Computed values

Within HSE, O on C's site next to a vacancy of C in C (Fd-3m) (charge -2, spin 1, about Cs symmetry, nucleus: C with 3 C at 1.49 to 1.50 Å, 2.69 Å from the atom with the most spin, mean of 2 alike) is found to have a principal ¹³C hyperfine coupling constant of smallest magnitude of 111 MHz, a ¹³C hyperfine principal value A_2 (intermediate in magnitude) of 111 MHz, a principal ¹³C hyperfine coupling constant of largest magnitude of 192 MHz and a core-polarization contribution to the ¹³C isotropic hyperfine coupling constant of -29.6 MHz.
Sn on Te's site in α-TeO2 (P41212) was studied in r²SCAN, where its tin Bader net charge at a total defect charge of 0 equals 2.53 e, its tin Bader net charge at a total defect charge of -1 equals 2.00 e and its tin Bader net charge at a total defect charge of -2 equals 1.50 e.